DFT results

YMgZn0.238Al0.762 [P-62m], random solid solution by r2SCAN → heat of formation -0.35 eV/atom
BaGa2O3S [Imm2], (110) surface, ending in S over GaO, from the bulk band edges by r2SCAN → electron affinity 3.35 eV
BaLa2PtO5(100) surface [P4/mbm], La-terminated, with 2 O beneath by r2SCAN → outward displacement of the outermost La atoms relative to the slab centre -0.20 angstrom
Ni2GaO4 [Fd-3m], (111) surface, ending in Ga over 4 O by r2SCAN → work function 5.93 eV